Simulation summary

According to hybrid DFT (HSE06), an O vacancy (V(O)) in a-ZrO₂ (remark: this method failed its lab check; a learned potential made the glass; the carrier often lies away from the defect) has a σ of ε(0/-2) − E_VBM over sites of 0.16 eV and a σ of ε(+1/-2) − E_VBM over sites of 0.11 eV. According to r²SCAN+rVV10, amorphous Si64Ba36 oxide (remark: a learned potential made the glass) has a specific heat capacity in the harmonic approximation at 500 K of 0.583 kJ/(kg K) and a specific heat capacity in the harmonic approximation at 600 K of 0.613 kJ/(kg K).